Task: estimate the r2SCAN+rVV10 result for polar orthorhombic HfO₂ (space group 29) with cation-site Ba at 3.12% and compensating O vacancies on 1.56% of the O sublattice ((001) film at +2% biaxial strain, one quasi-random Hf31BaO63 cell).
Answer: ECN of Ba 7.0, average first-shell bond length of Ba 2.611 Å, ECN of Hf 6.5, average first-shell bond length of Hf 2.139 Å, ECN of O 3.3 and average first-shell bond length of O 2.140 Å